Calculated properties

According to strained cells' levels (r2SCAN, without spin-orbit coupling), ordered Mg$_{0.75}$Hg$_{0.25}$Se (space group P$\bar{4}$3m, No. 215) has a holes' deformation potential of 1.1 eV.
At the HSE06, on the structure from r2SCAN+U, of the electrons alone, at long wavelengths level, CoMnO$_{12}$V$_{4}$ (space group C2, No. 5) shows a birefringence of 0.046 and a refractive index of 2.026.
According to r2SCAN+U, V3O7 (space group C2/c) has a bulk modulus of 83 GPa.
According to r2SCAN+rVV10, the (10$\bar{1}$) surface plane of S$_{3}$Ta$_{2}$ (space group P2$_{1}$/m, No. 11) has a surface energy of 0.46 J/m2.
According to DFT-HSE06, CaO3 (space group Aea2) (temperature: 300) has a lattice thermal conductivity in its best direction at 300 K by the Boltzmann equation in HSE06 of 3.28 W/(m K), a mean lattice thermal conductivity with one isotope of each element at 300 K by the Boltzmann equation in HSE06 of 3.15 W/(m K), a share of the heat-carrying phonons' scattering that is by four-phonon collisions at 300 K by the Boltzmann equation in HSE06 of 38.3 %, a free path beyond which half of the heat is carried at 300 K by the Boltzmann equation in HSE06 of 10.0 nm, a lattice thermal conductivity along a at 300 K by the Boltzmann equation in HSE06 of 3.07 W/(m K) and a lattice thermal conductivity along b at 300 K by the Boltzmann equation in HSE06 of 3.28 W/(m K).
According to DFT-r2SCAN, CSnV$_{2}$ MAX phase (space group P6$_{3}$/mmc, No. 194) has a volume of 13.5 Å³/atom.
According to PBEsol, with the gap widened to HSE06's, MgCdSe2 (space group P-4m2) has an electronic permittivity with the gap widened to HSE06's of 5.1 and a static permittivity with the gap widened to HSE06's of 8.0.
At the Boltzmann equation in r2SCAN+U level, double perovskite barium manganese tungstate shows a share of the lattice thermal conductivity that is tunnelling between modes at 300 K by the Boltzmann equation in r2SCAN+U of 7.87 % and a mean width of the phonons, as a share of their frequency, in r2SCAN+U at 300 K of 2.2 %.